Computed values

LDA gives RbTaO3 [R3m, #160] an E_form of -2.9 eV atom⁻¹.
revTPSS predicts that TeMoO6 [P2_1/m, #11] (remark: doubtful: it includes the strain energy of another functional's geometry) has an E_form of -1.1 eV atom⁻¹.
PBE predicts that TaNb2N3 [R32, #155] (remark: doubtful: it includes the strain energy of another functional's geometry) has an E_form of -1.2 eV atom⁻¹.
SCAN predicts that HfGeSi2O8 [Pmmm] (remark: doubtful: it includes the strain energy of another functional's geometry) has an E_form of -2.7 eV atom⁻¹.
MACE-MPA-0 (machine-learned potential) predicts that TaN [P6_3/mmc, #194] has an E_form of -1.1 eV atom⁻¹. Experimentally, TaN (phase not stated) has a formation enthalpy of -58.2 kcal/mol (298 K).
RPBE predicts that ScBiFe2O6 [R3, #146] has an E_form of -1.6 eV atom⁻¹.
SevenNet-l3i5 (machine-learned potential) predicts that Pt10In2CS [Pmmm] has an E_form of 0.0 eV atom⁻¹.
PBEsol gives LaFe2Pb2 [I4/mmm, #139] an E_form of 0.1 eV atom⁻¹.
SevenNet-0 (machine-learned potential) gives CrW3C2N2 [Fmm2, #42] an E_form of -0.1 eV atom⁻¹.
PBEsol predicts that V2PbGe [Pmmm] has an E_form of 0.4 eV atom⁻¹.
PBE gives CoPbSn2 [Cmce, #64] an E_form of 0.1 eV atom⁻¹.
SevenNet-l3i5 (machine-learned potential) gives LaAuSn [P6_3mc, #186] an E_form of -0.9 eV atom⁻¹.